Computed values

| crystal | space group | case | functional | remark | result |
|---|---|---|---|---|---|
| wurtzite Al0.67Sc0.33N with Gd on 12.5% of the cation sites | - | stress-free, one quasi-random Al26Sc16Gd6N48 cell | r2SCAN+rVV10 | - | ECN of Al 3.9; mean Al bond length 1.917 angstrom; ECN of Sc 4.0; mean Sc bond length 2.099 angstrom; ECN of Gd 4.2; mean Gd bond length 2.259 angstrom |
| zinc-blende InP | F-43m | Pt on In's site, charge -1, no free-carrier scattering, 1e20 defects/cm³ | HSE06 (partly with r2SCAN force constants) + T-matrix and Boltzmann transport | the same calculation in r2SCAN missed its lab check on dopants that give free carriers; the defect's scattering is probably a little low; rough, as its electronic state depends on the k-points; the force constants are rough | relative decrease in lattice thermal conductivity κL at 300 K 71 %; additional thermal resistivity at 300 K 34 m K/kW |
| beta-trisilicon tetranitride | - | gold interstitial, charge -1, atom: N with 3 Si at 1.72 to 1.77 Å, 4.4 Å from the defect | DFT-r2SCAN | - | ground-state q_Bader(N) -2.30 e; shift in the QTAIM atomic charge of N from its value in the defect-free crystal 0.01 e |
| the gas-phase reaction GeCl4(OMe2) → GeCl4 + Me2O | - | - | ωB97M(2)//PBE0-D3(BJ) | not checked against measurements; a ligand is only loosely held | reaction enthalpy for bond cleavage at 298 K 14.2 kJ mol⁻¹ |
| the gas-phase dissociative ionization e⁻ + Hf(OH)4 → Hf(OH)3 + OH⁺ + 2 e⁻ | - | - | CCSD(T)//ωB97X-D3(BJ) | not checked against measurements | thermochemical threshold at 0 K 18.57 eV |
| reaction Ir(acac)(CO)2* + H* → Ir(CO)2* + Hacac* on Ir(211) | - | Hacac: acetylacetone (enol), acac: acetylacetonate | rev-vdW-DF2 | - | Ir-O bond length in the transition state (breaking bond) 3.53 angstrom; O···H distance in the TS geometry (bond making) 1.31 angstrom; TS imaginary mode frequency with a frozen slab (absolute value) 1058 cm⁻¹; net Bader charge on the adsorbate in the activated complex -0.25 e; ZPVE correction to the forward barrier height -0.08 eV |
| tetragonal (P42/nmc) ZrO2 with Nd on 6.25% of the cation sites and compensating vacancies on 1.56% of the O sites | - | clamped to the polar phase's (111) plane at 0% biaxial strain, in its own lowest orientation, one quasi-random Zr30Nd2O63 cell | DFT (LDA) | the same calculation in r2SCAN+rVV10 missed its lab check | ⟨ε^S⟩, static relative permittivity 38.9; strain-clamped static relative permittivity normal to the film, c axis at about 55° to the normal 38.1; lowest eigenvalue of the clamped static dielectric tensor 28.0; intermediate principal static dielectric constant at constant strain 33.9; maximum principal value of the clamped static dielectric tensor (constant strain) 54.8 |
| a-In-Zn-O (cation ratio In:Zn = 1:1) | - | H atom (neighbours Zn at 1.77 Å (which has 4 O), In at 1.84 Å (4 O); nearest O at 2.38 and 2.39 Å) at an O vacancy holding one H (charge 0; as H on metal; the missing O was bonded to 2 In and 2 Zn; nearest metals In at 2.0 Å, Zn at 2.1 Å, In at 2.2 Å, Zn at 2.3 Å and Zn at 3.0 Å) | LAK on r2SCAN geometries | not checked against measurements; a learned potential made the glass; it may ionize in a larger cell; this form is never the stable one in HSE06 | ¹H Fermi contact hyperfine coupling 17.6 MHz; ¹H hyperfine interaction along the principal axis of weakest coupling 16.6 MHz; ¹H hyperfine coupling tensor principal component (intermediate in magnitude) 17.1 MHz; largest-magnitude eigenvalue of the ¹H hyperfine matrix 19.1 MHz |